First-principles data

GGA-PBEsol gives the band of the Hf-N stretch of N bonded to two C and Hf (mixed with the rock of CH3 bonded to N; symmetric N-C stretch of CH3 bonded to N; one mode per cell) at the reacting site after the step O-H* + HfCp(NMe2)3 → O-Hf(NMe2)3* + CpH on SiO2(101) (α-cristobalite, 4.9 single silanols/nm²) (lateral cell size 1.6 nm²) (remark: such values missed their lab check in r2SCAN+rVV10; the product may have lower forms) a wave number (harmonic) of 526 cm⁻¹.